At the r²SCAN level, Mn2FeAs in F-43m shows a total magnetic moment per atom of 0.00 Bohr magnetons per atom.
At the r²SCAN level, FeCo3 in P4/mmm shows a total magnetic moment per atom of 2.06 Bohr magnetons per atom.